Simulation summary

crystal	space group	system	functional	EA [eV]
ordered Mg₀.₅Zn₀.₅O	-	(110) slab, ~8 Å thick ({100} of the parent cubic lattice), outermost Zn replaced by Ge	DFT-PBEsol	2.43
Ge2N2O	Cmc21	(110) surface, 9.8 Å film	HSE06@PBE	4.17